{"compound": "Sc2TaNbO8", "space_group": "P1", "method": "r²SCAN", "remark": "doubtful: it includes the strain energy of another functional's geometry", "energy of mixing from ScTaO4 and ScNbO4 in the Pc structure [meV/atom]": 0.273}